Computed values

formula, symmetry, case, method, remark, result
Ba4As2ClI, P2/m, "neutral Cl-on-As antisite (site 1 of 2), 32-atom cell, from the pure elements", hybrid DFT (HSE06), doubtful: it includes the strain energy of another functional's geometry, ΔE_f -0.51 eV
Y2Cr3Al, R-3m, -, DFT (r2SCAN), doubtful: it includes the strain energy of another functional's geometry, ΔH_f 0.36 eV/atom
BaPbF6, R-3, "(11-20) slab, 11.1 Å film", PBEsol+D3(BJ), -, electron affinity χ 5.97 eV
antifluorite Mg2Si, -, "(111) slab, 7.3 Å film", DFT (LDA), -, IP 3.61 eV
TiTaWMo, F-43m, "neutral Mo vacancy, 32-atom cell, from the pure elements", r2SCAN-L, doubtful: it includes the strain energy of another functional's geometry, ΔE_f 2.64 eV
Zr3Nb2Sn3, P63/mcm, "Cd at the Sn position, 1 in 12", DFT (r2SCAN), -, DOS within ~0.4 eV of E_F 0.615 states/eV per atom
K2NiF4-type Ca2SiO4, I4/mmm, "Pd substituting for Ca, 1 in 10", DFT-PBEsol, -, calculated width of the largest electronic gap close to E_F 2.945 eV; calculated energy separation between the highest filled and lowest empty states 0.500 eV
YZr3, P63/mmc, "(0001) surface, 5.2 Å film", DFT (r2SCAN), -, surface energy σ 1.33 J/m²
Hf2Ti2N3, C2/m, -, OFR2, doubtful: it includes the strain energy of another functional's geometry, ΔH_f -1.81 eV/atom
Li3Hg2In3Se6S2, P1, -, DFT-PBEsol, -, directionally averaged hole effective mass (harmonic mean) 0.354 m0; Hill shear modulus 13.87 GPa; Young's modulus E in the Hill approximation 37.11 GPa; highest Γ-point phonon frequency of the simulation cell 372.5 cm⁻¹; mixing energy relative to Li3Hg2In3Se8 and Li3Hg2In3S8 in the P-4 structure 1.385 meV/atom; VRH Poisson's ratio 0.338
Pd5Ag4, I4/mmm, "neutral Ag vacancy, 27-atom cell, Ag-rich", DFT (r2SCAN), -, ΔE_f 1.41 eV
Co4Ga, I4/m, -, DFT (r2SCAN), -, DOS within ~0.4 eV of E_F 0.728 states/eV per atom; spin polarization around the Fermi energy -58.40 %; maximum site-projected spin moment 1.776 μB
Al3GaSe6, Cm, -, hybrid DFT (HSE06), -, calculated energy band gap 2.97 eV
TiNb2Si6, C222, "(001) slab, 13.1 Å film", hybrid DFT (HSE06), -, calculated energy band gap 0.00 eV
La5YAs6, C2/m, "(010) slab, 12.8 Å film", DFT-PBEsol, -, surface energy σ 1.19 J/m²
Li3OsO4, C2/m, "(010) surface, 4.3 Å film", DFT-PBEsol, not the ground state, WF 4.39 eV
RuIr3O8, R-3, "neutral O vacancy (next to 2 Ir and 1 Ru), 24-atom cell", r2SCAN+SOC, "doubtful: the average over energy may be far from the value at the Fermi level itself, and can even change the other way", DOS within ~0.4 eV of E_F 0.590 states/eV per atom
Mg2STe, I-42d, "neutral S self-interstitial, 32-atom cell", hybrid DFT (HSE06), -, largest displacement magnitude among host-lattice atoms 1.321 angstrom
CrMo5Ge2, P-4m2, -, DFT (r2SCAN), -, ΔH_f -0.08 eV/atom
In5AlAs2Sb4, P1, "neutral Sb vacancy (site 4 of 4), 36-atom cell, from the pure elements", PET-OMAD-S (machine-learned potential), -, ΔE_f 2.55 eV
Fe5Ni6Cu, Cmmm, -, DFT (r2SCAN), -, DOS within ~0.4 eV of E_F 0.617 states/eV per atom; spin polarization around the Fermi energy -56.20 %; maximum site-projected spin moment 3.120 μB
Pt4In7Fe, Amm2, middle pair, DFT (r2SCAN), -, DOS within ~0.4 eV of E_F 0.441 states/eV per atom; spin polarization around the Fermi energy -24.56 %; cell spin magnetic moment 6.273 μB; maximum site-projected spin moment 3.410 μB
LaNiRuGe2, I-4m2, "(100) slab, 10.2 Å film", r2SCAN+rVV10, -, DOS within ~0.2 eV of E_F 0.431 states/eV per atom
Fr2N2Br, C2/m, "(010) surface, 9.9 Å film", DFT-PBEsol, -, WF 1.66 eV